DFT results

According to DFT-r2SCAN, YPt₄Ga₂ [P4₂/mnm, No. 136] has a permittivity at 633 nm (ε1) of -0.97 and a permittivity at 633 nm (ε2) of 26. At the DFT-r2SCAN level, SmNiC₂ [Amm2, No. 38] shows a bulk modulus of 161 GPa. According to DFT-r2SCAN, Fe5Co [Cmmm] has a resistivity times mean free path along worst axis of 10.2 ×10⁻¹⁶ Ω m² and a spin polarisation of current of 59 %. According to r²SCAN+U, Fe₅O₇F₃ [Pmn2₁, No. 31] has an electron density of states mass of 4.3 m_e, an effective density of conduction states at 300 K of 2.2e+20 per cm³, a distance to the next conduction band of its spin of 0.29 eV, a hole mass of 2.6 m_e, a hole density of states mass of 3.6 m_e and an effective density of valence states at 300 K of 1.7e+20 per cm³. At the r²SCAN+rVV10 level, Na₂CeAs₂ [P3̄m1, No. 164] shows an energy above hull of 44 meV/atom, a cohesive energy of 3.51 eV/atom and a density of 4.40 g/cm³. At the DFT-r2SCAN level, K₂PdH₂F₈ [P2₁/c, No. 14] shows a mean Bader charge (K) of 0.92 e, a mean Bader charge (Pd) of 1.89 e, a mean Bader charge (H) of 0.75 e and a mean Bader charge (F) of -0.65 e. At the DFT-r2SCAN level, Sc6Rh2Ag [Immm] shows a reflectance (450 nm) of 47 %, a reflectance (550 nm) of 53 %, a reflectance (633 nm) of 55 % and a reflectance (650 nm) of 56 %. According to r²SCAN+rVV10, CrTe3 [P21/c] has a magnetic moment of 0.00 μB per atom. According to DFT-r2SCAN, HoPt [Pnma, No. 62] has an elastic constant (C44) of 48.9 GPa, an elastic constant (C55) of 35.6 GPa and an elastic constant (C66) of 49.7 GPa. According to r²SCAN+rVV10, C₁₀H₁₂La₂O₁₆ [P2₁/c, No. 14] has a calculated least direct gap slope with log volume of 1.02 eV and a hydrostatic bulk modulus of 40.5 GPa. According to r²SCAN shifted to the HSE06 gap, YPaGe₂O₈ [I4̄m2, No. 119] has a refractive index at 589 nm (across c) of 1.93 and a refractive index at 589 nm (along c) of 2.02. At the DFT-r2SCAN level, RuZn₄ [I4/m, No. 87] shows a volume of 13.6 Å³ per atom. At the DFT-r2SCAN level, Sr3LaAl8 [P3m1] shows a unscreened plasma energy of free electrons of 3.75 eV, a least unscreened plasma energy over polarisations of 3.64 eV, a lowest plasmon of 12.55 eV, a plasmonic quality −ε1/ε2 at 633 nm of 0.25, a sunlight absorbed by an opaque piece of 36 % and a daylight through a 10 nm film of 23 %. At the DFT-r2SCAN level, Pt2SnSe3 [P-3m1] shows an electrons per atom (filled shells, Pt 5d) of 8.7, a band centre from the Fermi level (filled shells, Pt 5d) of -4.17 eV, an electrons per atom (filled shells, Sn 5s) of 1.8, a band centre from the Fermi level (filled shells, Sn 5s) of -7.09 eV, an electrons per atom (filled shells, Sn 5p) of 2.1 and a band centre from the Fermi level (filled shells, Sn 5p) of -3.90 eV. According to DFT-r2SCAN, Ba₄AcIr₃O₁₂ [C2/m, No. 12] has an electron mass (along a) of 1.4 m_e and an electron mass (along b) of 10 m_e. At the DFT-r2SCAN level, NiPtZn₂ [Fm3̄m, No. 225] shows a unscreened plasma energy of free electrons of 6.63 eV, a lowest plasmon of 13.98 eV, a plasmonic quality −ε1/ε2 at 633 nm of 0.11, a sunlight absorbed by an opaque piece of 35 %, a daylight through a 10 nm film of 25 % and a mean interband ε2 from 800 to 2500 nm of 21. According to DFT-r2SCAN, Hf4MnIr3 [I4/mmm] has a mean Bader basin volume (Hf) of 12.7 Å³, a mean Bader basin volume (Mn) of 15.2 Å³ and a mean Bader basin volume (Ir) of 23.5 Å³. At the r²SCAN+rVV10 level, La₈GeSe₇ [Fm3̄m, No. 225] shows a states at the Fermi level of 0.54 per eV per atom. According to DFT-r2SCAN, BaBeAsH [P4/nmm] has a shear modulus of 34.0 GPa, a Young's modulus of 83.9 GPa, a Poisson ratio of 0.23, a density of 4.77 g/cm³, a hydrostatic bulk modulus of 52.5 GPa and a universal anisotropy index of 0.23. At the r²SCAN+rVV10 level, C₁₄H₁₉ClO [P2₁/m, No. 11] shows an energy above hull of 111 meV/atom, a cohesive energy of 4.65 eV/atom and a density of 1.29 g/cm³. According to r²SCAN+rVV10 shifted to the HSE06 gap, Ba₆AuP₃ [P2₁/m, No. 11] has a refractive index at 589 nm (at 6° from c) of 2.67, a refractive index at 589 nm (along b) of 3.05 and a refractive index at 589 nm (nearly perpendicular to the bc plane) of 3.28. At the DFT-r2SCAN level, SrMgRh [Pnma, No. 62] shows an elastic constant (C11) of 91.5 GPa, an elastic constant (C12) of 34.2 GPa, an elastic constant (C13) of 30.9 GPa, an elastic constant (C22) of 80.0 GPa, an elastic constant (C23) of 45.4 GPa and an elastic constant (C33) of 71.4 GPa. According to DFT-HSE06, V₃O₅F [P1̄, No. 2] has a calculated least direct gap of 1.15 eV. At the DFT-r2SCAN level, Rb₃V₅O₁₄ [P31m, No. 157] shows a hole mass (in the ab plane) of 2.6 m_e.